Simulation summary

According to RPA@PBEsol, Mn3W3Si2 in No. 155 (remark: doubtful: it includes the strain energy of another functional's geometry) has a ΔH_mix relative to Mn3Si (Pm-3n) and W3Si (Pm-3n) of 16.04 meV per atom.